Computed values

formula; symmetry; theory; result
RbNS3; R3m; PET-MAD-S 1.6 (machine-learned potential); lowest optical phonon frequency at Γ (imaginary shown as negative) 37.21 cm-1
Cd3Hg3Se2S4; Cm; DFT (PBEsol); formation energy -0.4 eV atom⁻¹